Relaxed structures from a DFT study of these cases:
- an O vacancy with added H near the interface of Al2O3 on In-terminated InP(001)
- an O vacancy near the interface of Al2O3 on In-terminated InP(001)

They can include metastable forms and reference structures, such as a clean host or a free molecule. Learned potentials proposed many of the starting structures, and made any amorphous part.

A periodic cell (Al58H3In56O97P48, charge +1), relaxed in r2SCAN:
262
Lattice="11.8136 0 0 0 11.8136 0 0.3338 0.4991 31.6408" pbc="T T T"
In 6.495 5.712 0.027
In 0.518 0.143 0.092
O 7.903 10.851 0.118
In 9.009 3.059 0.177
In 2.778 3.31 0.223
In 11.525 6.3 0.186
In 6.075 0.047 0.422
In 8.934 9.23 0.924
In 2.944 9.102 1.025
P 4.529 4.761 1.533
P 7.413 1.786 1.699
P 10.298 4.66 1.707
P 1.552 1.733 1.823
P 1.365 7.419 1.85
P 7.319 7.497 1.776
P 10.651 10.79 1.862
P 4.56 10.662 2.042
In 5.892 3.282 3.138
In 8.963 0.316 3.196
In 11.825 3.208 3.19
In 3.069 6.072 3.209
In 8.85 6.104 3.259
In 0.046 9.117 3.315
In 2.977 0.346 3.387
In 5.974 9.003 3.368
P 4.535 1.797 4.744
P 10.359 1.789 4.736
P 1.543 4.634 4.682
P 7.373 4.651 4.728
P 10.358 7.594 4.714
P 7.499 10.585 4.676
P 4.413 7.594 4.768
P 1.55 10.572 4.781
In 5.992 0.235 6.161
In 11.831 0.261 6.168
In 2.991 3.198 6.214
In 8.871 3.214 6.213
In 0.068 6.132 6.157
In 5.933 6.137 6.211
In 8.917 9.101 6.192
In 2.993 9.106 6.258
P 1.5 1.713 7.666
P 7.426 1.71 7.684
P 4.454 4.676 7.686
P 10.379 4.685 7.658
P 1.497 7.618 7.682
P 7.411 7.641 7.657
P 4.496 10.598 7.67
P 10.378 10.591 7.658
In 2.98 0.239 9.13
In 8.909 0.236 9.146
In 5.939 3.197 9.133
In 11.825 3.181 9.136
In 2.982 6.15 9.144
In 8.902 6.17 9.116
In 5.937 9.1 9.148
In 11.831 9.11 9.132
P 4.45 1.729 10.594
P 10.361 1.713 10.65
P 1.48 4.682 10.594
P 7.418 4.699 10.59
P 4.468 7.605 10.627
P 10.355 7.646 10.615
P 1.486 10.584 10.614
P 7.429 10.569 10.61
In 5.961 0.268 12.032
In 2.969 3.218 12.037
In 2.938 9.066 12.048
In 11.825 0.216 12.128
In 8.871 3.23 12.073
In 5.966 6.148 12.112
In 11.826 6.155 12.063
In 8.859 9.08 12.104
P 4.489 10.535 13.424
P 1.499 1.772 13.531
P 7.341 1.808 13.54
P 4.458 4.652 13.547
P 10.333 4.721 13.558
P 1.491 7.592 13.574
P 7.436 7.595 13.644
P 10.3 10.553 13.603
In 3.088 0.266 14.819
In 8.814 0.33 14.967
In 11.874 3.318 14.993
In 3.005 6.111 15.019
In 11.689 8.928 15.033
In 5.93 9.158 14.993
In 5.791 3.146 15.113
In 8.885 6.087 15.161
P 1.498 10.593 16.125
P 10.312 1.853 16.395
P 7.251 10.781 16.438
P 1.655 4.581 16.536
P 4.537 7.597 16.486
P 4.482 1.466 16.583
P 7.346 4.558 16.633
P 10.36 7.492 16.745
In 11.746 11.948 17.5
In 2.862 9.072 17.558
In 8.879 9.385 17.709
In 2.519 2.449 17.895
In 6.336 6.478 17.938
In 8.805 2.995 18.108
In 0.423 6.114 18.116
H 5.121 3.03 18.408
O 1.322 7.942 18.44
O 10.347 10.858 18.461
In 6.08 11.985 18.486
O 7.288 8.129 18.612
O 7.771 1.403 19.111
O 4.479 3.306 19.077
H 9.658 3.984 19.246
O 2.489 10.133 19.34
O 8.2 10.325 19.607
O 3.375 5.955 19.671
O 4.246 0.67 19.791
O 5.394 10.133 19.804
O 0.554 4.748 19.858
Al 1.149 8.897 19.91
Al 4.609 4.825 20.002
O 6.083 5.788 19.969
Al 6.906 9.21 19.965
Al 1.08 3.073 20.197
Al 9.897 10.666 20.212
Al 3.803 10.82 20.312
O 11.583 9.839 20.488
O 11.758 7.309 20.74
Al 8.034 1.384 20.898
Al 4.375 2.138 20.86
O 11.464 2.423 20.98
O 6.255 2.104 21.121
Al 3.077 6.793 21.138
O 9.779 0.435 21.197
O 2.572 2.939 21.156
O 2.311 8.331 21.161
Al 0.36 5.724 21.32
O 7.062 8.185 21.439
O 4.722 3.939 21.544
O 8.559 3.031 21.631
Al 6.172 6.641 21.564
Al 10.954 8.582 21.748
O 9.456 9.659 21.696
O 3.123 10.649 22.017
Al 10.273 3.334 22.056
Al 6.733 3.604 22.116
O 2.038 5.653 22.079
O 7.437 11.942 22.094
Al 11.321 0.952 22.175
O 4.512 6.837 22.158
O 10.877 4.984 22.315
O 4.293 1.109 22.416
Al 3.011 4.102 22.57
O 6.909 5.364 22.552
O 1.251 0.909 22.657
O 9.838 7.477 22.713
Al 8.372 8.56 22.717
Al 2.176 9.243 22.683
Al 6.014 0.993 22.796
O 0.385 9.042 22.956
Al 8.981 11.377 23.02
Al 2.857 12.063 23.112
O 10.917 2.307 23.388
O 10.843 11.454 23.357
O 6.542 2.605 23.551
Al 10.217 6.061 23.665
O 1.584 3.74 23.758
O 4.115 4.727 23.847
O 2.938 8.136 23.846
O 8.479 9.934 23.932
Al 3.79 6.547 23.992
O 8.831 1.043 24.133
Al 1.178 2.049 24.079
O 7.551 7.65 24.053
Al 7.231 5.95 24.247
Al 11.849 10.288 24.171
O 1.889 10.43 24.336
O 8.925 5.153 24.421
O 6.177 12.164 24.549
O 2.813 1.286 24.594
O 11.7 6.349 24.604
Al 7.336 1.67 24.795
Al 1.154 5.103 24.893
O 5.274 6.758 24.912
Al 10.251 1.608 25.121
Al 8.144 8.899 25.346
Al 2.45 8.999 25.316
O 12.049 1.413 25.414
Al 5.005 4.615 25.399
O 6.766 4.721 25.421
O 2.601 5.935 25.392
O 10.978 9.568 25.503
O 6.335 9.515 25.603
O 9.434 7.554 25.758
Al 8.497 4.1 25.901
Al 11.368 7.767 25.897
O 10.201 3.303 25.959
Al 3.714 1.424 26.125
O 4.602 2.999 26.131
Al 5.405 8.109 26.089
Al 6.073 11.2 26.052
O 7.825 2.458 26.23
O 1.256 8.319 26.389
O 3.751 8.72 26.436
O 9.717 0.447 26.504
O 1.034 4.252 26.458
O 4.56 11.795 26.718
O 8.566 9.688 26.936
Al 0.743 0.974 27.028
O 4.491 5.334 27.049
Al 10.233 10.507 26.952
Al 2.617 5.068 27.174
O 11.105 6.533 27.212
O 2.383 1.446 27.327
Al 11.389 3.588 27.255
Al 9.337 6.627 27.259
O 6.567 7.423 27.277
O 12.069 11.17 27.264
O 8.663 5.022 27.439
O 6.927 12.061 27.391
Al 8.409 1.263 27.603
Al 2.605 8.068 27.802
Al 4.824 3.641 27.901
O 11.515 1.991 28.05
O 1.921 6.41 28.119
Al 5.556 6.314 28.319
Al 7.648 8.828 28.297
O 3.083 3.783 28.394
O 10.807 9.434 28.459
Al 5.39 12.133 28.533
O 4.889 2.045 28.581
Al 12.086 6.129 28.587
O 4.15 7.516 28.611
O 6.079 9.673 28.638
O 6.171 4.611 28.66
O 8.857 7.455 28.681
O 8.571 2.659 28.754
O 11.665 4.426 28.828
Al 0.416 10.367 28.805
Al 7.902 4.242 28.923
O 2.006 9.514 28.88
Al 3.074 1.918 28.968
O 9.218 12.098 29.034
O 3.694 11.937 29.339
Al 10.651 1.224 29.435
Al 5.177 8.55 29.611
Al 10.016 8.391 29.708
O 11.485 7.121 29.824
O 8.469 9.523 29.793
O 6.157 7.101 29.949
O 11.793 11.718 29.914
Al 3.032 10.501 29.993
Al 8.05 11.196 30.011
O 6.458 12.025 30.009
O 1.734 2.151 30.149
Al 0.567 3.493 30.192
O 8.149 4.833 30.618
O 10.909 2.488 30.735
O 4.183 9.382 30.745
H 4.277 2.958 30.863
O 1.291 4.749 31.191
O 2.115 10.844 31.442
O 10.379 8.436 31.458

A periodic cell (Al58H3In56O97P48, net moment 1 μB), relaxed in r2SCAN:
262
Lattice="11.8136 0 0 0 11.8136 0 0.3338 0.4991 31.6408" pbc="T T T"
In 6.508 5.709 0.028
In 0.52 0.141 0.099
O 7.899 10.842 0.117
In 9.017 3.058 0.182
In 2.787 3.312 0.23
In 11.528 6.302 0.198
In 6.078 0.051 0.416
In 8.939 9.231 0.931
In 2.95 9.108 1.03
P 4.531 4.772 1.527
P 7.41 1.793 1.693
P 10.297 4.665 1.71
P 1.548 1.74 1.822
P 1.366 7.429 1.85
P 7.316 7.502 1.773
P 10.649 10.799 1.862
P 4.56 10.676 2.039
In 5.891 3.292 3.137
In 8.96 0.327 3.198
In 11.825 3.216 3.197
In 3.07 6.083 3.211
In 8.847 6.114 3.263
In 0.046 9.129 3.319
In 2.974 0.357 3.389
In 5.974 9.015 3.369
P 4.529 1.814 4.736
P 10.352 1.804 4.733
P 1.539 4.651 4.676
P 7.365 4.665 4.723
P 10.353 7.61 4.707
P 7.494 10.601 4.671
P 4.407 7.611 4.763
P 1.544 10.588 4.779
In 5.986 0.256 6.16
In 11.824 0.279 6.174
In 2.986 3.218 6.214
In 8.864 3.232 6.217
In 5.927 6.155 6.213
In 11.876 6.152 6.158
In 8.912 9.119 6.192
In 2.988 9.124 6.261
P 10.369 4.711 7.648
P 7.402 7.664 7.647
P 1.49 1.741 7.654
P 7.413 1.735 7.677
P 4.445 4.698 7.679
P 1.485 7.641 7.674
P 4.485 10.627 7.657
P 10.365 10.613 7.652
In 2.97 0.271 9.13
In 8.894 0.261 9.148
In 5.927 3.223 9.141
In 11.816 3.211 9.135
In 2.97 6.172 9.145
In 8.894 6.197 9.118
In 5.93 9.133 9.141
In 11.819 9.133 9.137
P 10.345 1.746 10.628
P 4.435 1.758 10.591
P 1.465 4.713 10.586
P 7.406 4.731 10.58
P 4.453 7.644 10.6
P 10.339 7.672 10.61
P 1.468 10.624 10.595
P 7.409 10.602 10.603
In 5.941 0.297 12.049
In 2.947 3.246 12.044
In 2.923 9.105 12.031
In 11.805 0.257 12.125
In 8.857 3.256 12.075
In 5.954 6.198 12.096
In 11.813 6.185 12.077
In 8.849 9.121 12.105
P 4.457 10.565 13.419
P 1.474 1.802 13.519
P 7.335 1.832 13.532
P 4.435 4.718 13.511
P 10.325 4.734 13.548
P 1.461 7.664 13.547
P 7.416 7.644 13.63
P 10.281 10.601 13.586
In 3.003 0.245 14.834
In 8.831 0.38 14.998
In 11.824 3.298 15.025
In 2.984 6.196 14.982
In 5.893 9.189 15.001
In 5.795 3.227 15.064
In 8.873 6.121 15.133
In 11.704 9.037 15.053
P 1.406 10.697 16.217
P 10.354 1.796 16.45
P 7.224 10.822 16.433
P 4.412 1.591 16.459
P 1.622 4.671 16.465
P 4.508 7.633 16.496
P 7.341 4.603 16.585
P 10.328 7.554 16.685
In 2.829 9.146 17.54
In 8.834 9.409 17.718
In 2.687 2.727 17.925
In 6.28 6.451 17.948
In 11.866 12.086 17.944
In 8.837 3.058 18.031
In 0.366 6.195 18.033
In 6.053 0.528 18.227
O 1.315 7.976 18.446
O 10.313 10.79 18.469
O 7.325 8.053 18.605
O 7.809 1.462 19.079
O 4.486 3.137 19.135
H 9.588 4.062 19.232
O 2.488 10.161 19.371
O 3.37 5.905 19.626
O 8.153 10.262 19.663
O 4.537 0.493 19.814
O 0.43 4.803 19.779
Al 0.901 3.098 19.93
Al 4.552 4.689 19.935
Al 1.164 8.928 19.916
O 6.04 5.682 19.966
Al 6.883 9.098 19.979
O 5.251 9.65 19.999
Al 9.869 10.611 20.197
Al 3.9 10.673 20.33
O 11.596 9.859 20.535
Al 4.598 2.124 20.694
O 11.745 7.329 20.749
Al 8.083 1.36 20.855
O 11.416 2.397 20.921
O 6.367 2.22 21.145
Al 3.103 6.769 21.083
O 9.77 0.395 21.193
O 2.198 2.908 21.237
O 2.321 8.309 21.161
Al 0.359 5.738 21.275
O 7.143 8.048 21.445
O 4.446 3.861 21.512
Al 6.158 6.564 21.524
H 1.845 2.099 21.701
O 8.675 3.001 21.67
O 9.465 9.658 21.735
Al 10.975 8.586 21.772
O 2.026 5.647 22.038
O 3.159 10.629 22.05
Al 11.327 0.913 22.118
Al 10.37 3.327 22.066
O 7.442 11.97 22.085
Al 7.01 3.573 22.182
O 4.511 6.8 22.155
O 4.318 1.152 22.337
O 10.921 4.981 22.33
O 1.308 0.942 22.596
Al 2.983 4.12 22.569
O 6.913 5.319 22.561
O 9.865 7.473 22.746
Al 8.379 8.518 22.722
Al 2.204 9.216 22.681
Al 6.031 1.025 22.787
O 0.416 9.01 22.985
Al 9.006 11.331 22.972
Al 2.929 12.063 23.088
O 10.9 11.434 23.328
O 11.007 2.272 23.381
O 6.62 2.596 23.581
Al 10.241 6.047 23.673
O 1.596 3.731 23.797
O 4.108 4.728 23.855
O 2.964 8.128 23.861
O 8.481 9.922 23.935
Al 3.816 6.542 23.966
O 8.883 1.002 24.122
Al 1.161 2.04 24.088
O 7.569 7.634 24.086
Al 11.875 10.266 24.18
Al 7.226 5.943 24.256
O 8.933 5.131 24.411
O 1.897 10.424 24.367
O 6.179 12.156 24.538
O 2.831 1.276 24.569
O 11.709 6.335 24.632
Al 7.389 1.612 24.798
Al 1.168 5.099 24.915
O 5.292 6.741 24.911
Al 10.276 1.572 25.128
Al 8.16 8.89 25.348
Al 2.46 8.989 25.324
O 12.068 1.364 25.422
Al 5.007 4.615 25.395
O 6.775 4.709 25.433
O 2.612 5.931 25.416
O 10.988 9.56 25.513
O 6.341 9.506 25.609
O 9.452 7.544 25.775
O 10.224 3.279 25.947
Al 8.507 4.08 25.892
Al 11.379 7.754 25.908
Al 6.071 11.189 26.042
Al 3.72 1.422 26.112
O 4.604 2.996 26.131
Al 5.414 8.097 26.085
O 7.854 2.431 26.224
O 1.267 8.309 26.404
O 3.763 8.706 26.447
O 9.728 0.427 26.514
O 1.041 4.242 26.477
O 4.564 11.793 26.71
O 8.574 9.674 26.945
Al 0.756 0.954 27.044
Al 10.244 10.488 26.961
O 4.504 5.329 27.057
Al 2.629 5.066 27.18
O 11.118 6.522 27.229
O 2.393 1.444 27.32
Al 11.394 3.576 27.261
Al 9.352 6.611 27.267
O 6.571 7.415 27.283
O 12.079 11.154 27.285
O 8.685 5.001 27.434
O 6.932 12.049 27.38
Al 8.419 1.247 27.607
Al 2.611 8.056 27.81
Al 4.836 3.634 27.897
O 11.519 1.975 28.053
O 1.93 6.398 28.139
Al 5.563 6.306 28.325
Al 7.651 8.812 28.298
O 3.097 3.776 28.399
O 10.813 9.417 28.47
Al 5.396 12.126 28.525
O 4.902 2.038 28.579
Al 12.094 6.112 28.603
O 4.154 7.505 28.626
O 6.085 9.665 28.644
O 6.185 4.603 28.662
O 8.859 7.436 28.688
O 8.579 2.645 28.756
O 11.664 4.411 28.838
Al 0.419 10.35 28.824
Al 7.915 4.232 28.922
O 2.012 9.501 28.894
Al 3.085 1.916 28.964
O 9.22 12.084 29.04
O 3.701 11.929 29.33
Al 10.653 1.212 29.442
Al 5.184 8.544 29.617
Al 10.017 8.376 29.715
O 11.482 7.104 29.837
O 8.47 9.508 29.796
O 11.791 11.706 29.926
O 6.168 7.096 29.951
Al 3.041 10.498 29.995
Al 8.048 11.18 30.011
O 6.462 12.019 30.002
O 1.738 2.138 30.14
Al 0.574 3.481 30.198
O 8.162 4.828 30.614
O 10.914 2.477 30.74
O 4.193 9.382 30.751
H 4.276 2.946 30.868
O 1.299 4.74 31.189
O 2.124 10.848 31.441
O 10.386 8.439 31.462

A periodic cell (Al58H3In56O97P48, net moment 1 μB), relaxed in r2SCAN:
262
Lattice="11.8136 0 0 0 11.8136 0 0.3338 0.4991 31.6408" pbc="T T T"
In 6.504 5.687 0.039
In 0.499 0.139 0.089
O 7.883 10.842 0.103
In 9.021 3.046 0.186
In 2.781 3.295 0.221
In 11.526 6.298 0.2
In 6.066 0.057 0.401
In 8.923 9.229 0.911
In 2.938 9.117 1.036
P 4.523 4.755 1.529
P 7.406 1.785 1.692
P 10.297 4.658 1.71
P 1.539 1.73 1.817
P 1.364 7.426 1.85
P 7.314 7.494 1.77
P 10.636 10.79 1.854
P 4.561 10.677 2.037
In 5.888 3.283 3.138
In 8.955 0.318 3.196
In 11.825 3.209 3.195
In 3.068 6.077 3.208
In 8.846 6.108 3.261
In 0.037 9.124 3.313
In 2.97 0.352 3.385
In 5.972 9.01 3.363
P 4.526 1.805 4.736
P 10.35 1.796 4.729
P 1.539 4.644 4.675
P 7.365 4.657 4.721
P 10.351 7.603 4.707
P 7.492 10.592 4.671
P 4.407 7.605 4.759
P 1.54 10.58 4.772
In 5.985 0.248 6.159
In 11.824 0.271 6.169
In 2.987 3.212 6.213
In 8.865 3.224 6.214
In 5.928 6.149 6.209
In 11.876 6.144 6.156
In 8.912 9.111 6.191
In 2.986 9.117 6.255
P 10.372 4.7 7.646
P 7.403 7.656 7.646
P 1.492 1.731 7.651
P 7.415 1.726 7.675
P 4.448 4.691 7.677
P 1.488 7.632 7.673
P 4.484 10.617 7.655
P 10.367 10.604 7.651
In 2.97 0.262 9.127
In 8.897 0.253 9.145
In 5.932 3.217 9.137
In 11.821 3.201 9.133
In 2.975 6.166 9.142
In 8.896 6.188 9.113
In 5.932 9.127 9.139
In 11.822 9.125 9.134
P 4.439 1.75 10.584
P 10.351 1.736 10.627
P 1.474 4.703 10.584
P 7.409 4.725 10.579
P 4.458 7.636 10.601
P 10.344 7.661 10.605
P 1.472 10.613 10.595
P 7.413 10.593 10.601
In 5.944 0.292 12.042
In 2.959 3.237 12.041
In 2.93 9.097 12.033
In 11.808 0.243 12.125
In 8.867 3.251 12.068
In 5.962 6.196 12.098
In 11.822 6.178 12.07
In 8.852 9.106 12.1
P 4.468 10.556 13.417
P 1.486 1.789 13.512
P 7.345 1.826 13.521
P 4.446 4.711 13.512
P 10.333 4.731 13.543
P 1.467 7.653 13.546
P 7.421 7.64 13.638
P 10.284 10.58 13.584
In 3.017 0.238 14.83
In 8.817 0.351 14.986
In 11.831 3.285 15.008
In 2.989 6.185 14.982
In 5.907 9.198 15.015
In 5.824 3.231 15.058
In 8.899 6.129 15.133
In 11.705 9.016 15.054
P 1.427 10.671 16.204
P 4.441 1.591 16.439
P 10.361 1.766 16.407
P 1.63 4.646 16.458
P 4.511 7.629 16.493
P 7.209 10.838 16.459
P 7.362 4.62 16.592
P 10.342 7.546 16.71
In 2.823 9.119 17.555
In 8.846 9.432 17.72
In 2.749 2.726 17.909
In 6.307 6.491 17.942
In 11.887 12.066 17.9
In 8.832 3.023 17.977
In 0.396 6.152 18.051
In 6.004 0.558 18.279
O 1.326 7.934 18.47
O 10.329 10.802 18.46
O 7.317 8.108 18.606
O 7.807 1.462 19.059
O 4.516 3.174 19.157
H 9.729 3.887 19.204
O 2.456 10.129 19.374
O 3.419 5.894 19.682
O 8.182 10.287 19.672
O 4.394 0.525 19.773
O 0.565 4.812 19.846
Al 4.645 4.716 19.946
Al 1.145 8.889 19.939
O 6.096 5.754 19.959
Al 6.884 9.157 19.982
O 5.261 9.745 20
H 10.927 2.231 20.087
Al 1.269 3.188 20.062
Al 9.886 10.649 20.201
Al 3.848 10.695 20.327
O 11.571 9.84 20.525
Al 4.441 2.133 20.721
Al 8.045 1.397 20.85
O 11.747 7.337 20.784
O 11.467 2.499 20.852
O 9.874 0.479 21.112
O 6.302 2.076 21.103
Al 3.13 6.786 21.115
O 2.558 2.949 21.235
O 2.316 8.309 21.19
Al 0.395 5.758 21.322
Al 6.181 6.616 21.54
O 7.141 8.112 21.451
O 8.582 3.032 21.611
O 4.784 3.933 21.573
Al 10.953 8.61 21.783
O 9.46 9.731 21.786
O 3.106 10.645 22.046
Al 10.222 3.393 22.13
Al 6.653 3.61 22.092
O 2.071 5.665 22.089
O 7.505 11.951 22.079
Al 11.31 0.868 22.205
O 4.537 6.846 22.18
O 4.323 1.121 22.334
O 10.91 5.001 22.33
O 6.929 5.35 22.545
O 1.235 0.906 22.62
Al 3.045 4.1 22.572
Al 6.041 0.989 22.73
O 9.842 7.497 22.748
Al 8.361 8.546 22.744
Al 2.181 9.234 22.709
O 0.389 9.04 22.987
Al 8.967 11.314 23.047
Al 2.889 12.127 23.017
O 10.957 2.297 23.316
O 10.83 11.436 23.41
O 6.551 2.596 23.528
Al 10.243 6.079 23.68
O 1.583 3.747 23.772
O 4.12 4.734 23.856
O 2.939 8.133 23.882
Al 1.179 2.052 24.049
Al 3.795 6.551 23.97
O 8.439 9.911 23.987
O 8.852 1.038 24.123
O 7.545 7.616 24.086
Al 7.288 5.906 24.216
Al 11.856 10.264 24.218
O 8.966 5.105 24.396
O 1.856 10.405 24.416
O 2.826 1.302 24.534
O 6.192 12.143 24.504
O 11.713 6.349 24.631
Al 7.34 1.659 24.76
Al 1.165 5.094 24.906
O 5.236 6.73 24.963
Al 10.251 1.562 25.135
O 12.051 1.393 25.386
Al 5.011 4.683 25.412
O 6.788 4.724 25.421
O 2.608 5.915 25.424
Al 8.122 8.855 25.379
Al 2.438 8.985 25.353
O 10.961 9.533 25.53
O 6.313 9.491 25.626
O 9.428 7.512 25.776
O 10.203 3.264 25.949
Al 8.501 4.071 25.897
Al 11.37 7.744 25.927
Al 6.062 11.192 26.011
Al 3.716 1.445 26.078
O 4.598 3.028 26.12
Al 5.384 8.088 26.118
O 7.819 2.431 26.214
O 1.25 8.292 26.432
O 1.023 4.24 26.469
O 3.739 8.71 26.481
O 9.711 12.224 26.501
O 4.558 11.813 26.674
Al 0.745 0.952 27.005
O 8.557 9.647 26.963
Al 10.219 10.472 26.968
O 4.495 5.337 27.089
Al 2.616 5.058 27.179
O 11.103 6.506 27.235
O 2.382 1.445 27.286
Al 11.384 3.566 27.253
Al 9.338 6.596 27.28
O 6.558 7.411 27.307
O 12.065 11.153 27.267
O 8.675 4.985 27.441
O 6.918 12.031 27.371
Al 8.397 1.233 27.589
Al 2.597 8.046 27.833
Al 4.824 3.633 27.894
O 11.51 1.962 28.034
O 1.921 6.384 28.151
Al 7.639 8.792 28.32
O 3.079 3.764 28.391
Al 5.552 6.299 28.351
O 10.806 9.41 28.468
Al 5.383 12.125 28.505
O 4.886 2.034 28.566
Al 12.086 6.097 28.607
O 8.573 2.626 28.743
O 6.178 4.59 28.672
O 8.854 7.42 28.704
O 4.142 7.501 28.652
O 6.087 9.656 28.677
O 11.653 4.395 28.834
Al 0.411 10.351 28.809
Al 3.068 1.903 28.936
Al 7.905 4.211 28.925
O 1.996 9.496 28.905
O 9.207 12.063 29.019
O 3.686 11.917 29.3
Al 10.636 1.202 29.422
Al 5.175 8.538 29.641
Al 10.018 8.368 29.72
O 11.476 7.091 29.839
O 8.472 9.496 29.81
O 11.777 11.7 29.915
O 6.158 7.086 29.971
Al 3.03 10.497 29.996
Al 8.028 11.17 29.996
O 6.449 12.026 29.988
O 1.734 2.125 30.129
Al 0.569 3.466 30.189
O 8.157 4.807 30.618
O 10.907 2.461 30.73
O 4.18 9.385 30.762
H 4.283 2.934 30.873
O 1.293 4.724 31.184
O 2.122 10.861 31.443
O 10.392 8.434 31.466
